First-principles data

Formula  Symmetry  System  Method  Remark  Result  measured
NaScS$_{2}$  R$\bar{3}$m, #166  Se substituting for S, 1/14 substitution  HSE06  -  calculated widest gap near the Fermi level 2.688 eV; calculated gap between filled and empty levels 2.688 eV  -
Co$_{3}$AgAl$_{4}$  Im$\bar{3}$m, #229  -  PBEsol  -  volume 12.4 Å³/atom  -
Ta3Ni2  I4/mmm  -  PBEsol  -  lowest optical phonon at the zone centre (negative if imaginary) 102.2 cm⁻¹  -
TaPd2  Immm  (010) surface, 7.7 Å film  HSE06  -  density of states within about 0.2 eV of the Fermi level 0.567 states/eV per atom  -
CsLiSnCl6  P312  (11-20) surface, 6.5 Å film  PBEsol  -  electron affinity 4.36 eV  -
Li$_{4}$IrO$_{4}$  I4/m, #87  -  PBEsol  not the ground state  elastic constant C44 31.34 GPa; largest spin moment on one atom 1.377 μB; Poisson's ratio (Hill average) 0.319; longitudinal speed of sound in a polycrystal 4.150 km/s; transverse speed of sound in a polycrystal 2.138 km/s; elastic Debye temperature 327.4 K  -
LiNbO3-type zinc tin trioxide  -  Ru substituting for Zn, 1/8 substitution  HSE06  -  calculated widest gap near the Fermi level 2.617 eV; calculated gap between filled and empty levels 0.530 eV; net spin moment of the cell 0.000 μB; largest spin moment on one atom 0.000 μB  undoped ZnSnO3 (R3c): band gap = 3.4 eV
ordered In$_{0.25}$Ga$_{0.75}$As$_{0.75}$Sb$_{0.25}$  P3m1, #156  -  HSE06  -  calculated gap between filled and empty levels 0.170 eV  -